Calculated properties

Q: What does EAM (force field) give for Cu3Ni2Co2 [Imm2, orthorhombic]?
A: The lowest optical-branch frequency at the BZ center (negative for an imaginary mode) is 73.64 cm^-1.

Q: What does DFT (r2SCAN) give for Al6AgBa [P4/mmm, tetragonal]?
A: The DOS near E_F (about ±0.2 eV) is 0.273 states/eV per atom.